Simulation summary

bare (0001) surface of α-Al2O3, surface Al atom (bonded to H and 3 O; 0.6 Å above the adsorbate-free surface's top heavy atom) beside reacted SiH3(NEt2) (split into C4H12NSi (on Al and O) and H (on Al)), adsorbed at a surface density of 0.73 × 10¹⁴ per cm² | r2SCAN+rVV10 (remark: other products may be lower) | r(Al-H): 1.59 angstrom | min. Al-O bond distance: 1.72 angstrom | longest Al–O bond length: 1.92 angstrom